DFT results

Na3LiF4 [Pm-3m]; PBE+D3 (remark: doubtful: the cell and its end members may not have kept one structure); enthalpy of mixing ΔH_mix from the Fm-3m end members LiF and NaF: 53.27 meV atom⁻¹